Computed values

At the PBEsol level, Fe7Sn (I4/mmm) (-2% uniaxial strain along [001]) shows a mean atomic volume of 12 Å³/atom.
At the rVV10 level, C15H30InN3O3S3 (P-1, triclinic) (at a pressure of 1.5 GPa) shows a mean atomic volume of 9 Å³/atom.